Simulation summary

compound & system & functional & remark & bond length O-Si [Å] & bond length O-C (to the adsorbate) [Å] \\
\hline
α-cristobalite SiO2(101) with 4.9 single silanols per nm² & surface O atom (bonded to Si, and to C of the adsorbate; 0.3 Å below the adsorbate-free surface's top heavy atom) beside reacted CH2 (turned into CH3 (with H from the slab, on O)), coverage 0.61 per nm² & r²SCAN+rVV10 & other products may be lower & 1.63 & 1.43 \\